formula & space group & case & functional & remark & result \\
\hline
LiTcF6 & Fm-3m & neutral hydrogen interstitial, 32-atom supercell & r2SCAN & - & largest shift of a host atom 0.038 Å \\
orthorhombic perovskite KMnF3 & Pnma & oxygen-for-fluorine substitution (3-fold site), O doping level: 4.17% & HSE06 & not the ground state & net spin moment of the cell 39 μB; largest spin moment on one atom 4.460 μB \\